Computed values

Task: estimate the r2SCAN ΔSCF result for an Al atom (bonded to 5 O at 1.82 to 2.11 Å and 1 N at 2.00 Å; bonded to the added O; 2.0 Å into the amorphous Al2O3 from the electrode's outer plane) at interstitial O (1.9 Å into the amorphous Al2O3 from the electrode's outer plane) in a stack of amorphous Al$_{2}$O$_{3}$ sandwiched between TiN(001) electrodes (remark: atoms' shifts narrowly missed their lab check; one small model of the interface; the stack has a lower, rebuilt form; includes a wider rearrangement of the stack; the oxide's binding energies are probably too high).
Answer: Al 2p XPS peak position in binding energy (E$_{F}$ = 0, calibrated to one measured peak) 75.36 eV

Q: What does PBEsol ΔSCF on r2SCAN geometries give for an Al atom (bonded to 3 O at 1.82 to 1.86 Å and 3 Mo at 2.78 to 3.00 Å; 2.3 Å into the amorphous Al2O3 from the electrode's outer plane) in a stack of metal-insulator-metal structure with Mo(110) electrodes and an amorphous Al$_{2}$O$_{3}$ dielectric (remark: atoms' shifts narrowly missed their lab check; one small model of the interface; the stack has a lower, rebuilt form; the oxide's binding energies are probably too high)?
A: The Al 2p XPS peak position in binding energy (E$_{F}$ = 0, calibrated to one measured peak) is 74.15 eV.